Calculated properties

NbHf3C4 [Pm-3m, no. 221]; r2SCAN; mass density 11.57 g/cm³; avg. NN distance rNN 2.298 Å; a-axis lattice constant 4.596 Å; mean bond length between the Nb site and its 6 nearest neighbours 2.298 Å
In2LaRbI6 [R3, no. 146]; r2SCAN (remark: without LO-TO splitting); maximum zone-center phonon frequency (no LO-TO splitting) 127 cm^-1
HgCdS2 [P3m1, no. 156], 2 + 2 superlattice; PBEsol; lattice thermal conductivity at 300 K, averaged over x, y and z 2.272 W/m·K; in-plane (⊥ c) lattice thermal conductivity at 300 K 2.614 W/m·K; mean κ_lat of the monoisotopic crystal at T = 300 K 2.312 W/m·K
L1₁-ordered CuPt, at 6 GPa; LDA (VWN); electronic density of states near the Fermi level (within about 0.2 eV) 0.420 states/eV per atom; mean carrier speed at the Fermi energy 7.449 10⁵ m/s
Y6PO12 [R-3, no. 148]; SevenNet-l3i5 (machine-learned potential); formation energy -3.10 eV per atom
Hg4SeTe3 [Pm]; Stillinger-Weber (force field); G_VRH 15.25 GPa; Young's modulus E in the Hill approximation 41.05 GPa; ν_VRH 0.346; longitudinal sound velocity vl (polycrystalline) 2.820 km/s; transverse elastic wave velocity in the polycrystal 1.369 km/s; Debye temperature ΘD from the average sound velocity 143.9 K
Ag2YMg [Fm-3m, no. 225]; PBEsol; volume 20.5 A^3/atom
TaCuO3 [R-3, no. 148]; WC (remark: doubtful: it includes the strain energy of another functional's geometry); formation energy -1.97 eV per atom
Al2NiMo [P4/mmm, no. 123]; HISS; volume 13.3 A^3/atom
SnKFI2 [P2_1/m, no. 11], +3% biaxial strain in the (001) plane; evGW@r2SCAN; calculated band gap 4.35 eV
In3AlN2PAs [Pm, no. 6]; r2SCAN+rVV10; electronic density of states near the Fermi level (within about 0.4 eV) 0.090 states/eV per atom
VTaGe [Fmmm, no. 69]; PET-MAD-S 1.6 (machine-learned potential); volume 15.3 A^3/atom
PbHgF6 [R-3, no. 148], on the lattice of HgSnF6; SCAN+rVV10; calculated band gap 1.75 eV
beta-dimagnesium silicide, +1% uniaxial strain along [111]; PBEsol (remark: doubtful: the gap is so narrow that the bands may be crossed or inverted); calculated band gap 0.09 eV; vs measured: unstrained Mg2Si (antifluorite, Fm-3m): band gap = 0.77 eV (0 K)
In2Al2PSb3 [P3m1]; PET-MAD-S 1.6 (machine-learned potential); formation energy -0.26 eV per atom
Pt3Ba [R-3m, no. 166]; MACE-MPA-0 (machine-learned potential); lowest optical phonon frequency at Γ (imaginary shown as negative) 27.84 cm^-1